Calculated properties

Within ωB97X-D3(BJ), the bimolecular oxidative-addition reaction between Mo(CO)5(g) and CH4(g) producing MoH(CH3)(CO)5(g) is found to have a ΔS of reaction at 1 bar and 298 K of -122.4 J/(mol K) and a vibrational zero-point term in Δ_rH of -4.4 kJ mol⁻¹.
the gas-phase ligand exchange ScCl3 + BH3 → ScHCl2 + BH2Cl was studied in ωB97X-D3(BJ), where its ΔS of reaction at 1 bar and 298 K equals 25.3 J/(mol K) and its vibrational zero-point term in Δ_rH equals -3.4 kJ mol⁻¹.